NiTaB [P-62m, hexagonal] by r2SCAN meta-GGA => density 12.73 g/cm³, energy above competing phases 72 meV/atom, cohesive energy 6.87 eV/atom, states at Fermi level 0.27 per eV per atom
Ir8Y8Si4B [P-1, triclinic], NSP calculation by r2SCAN meta-GGA => density 9.46 g/cm³, cohesive energy 6.43 eV/atom, states at Fermi level 0.657 per eV per atom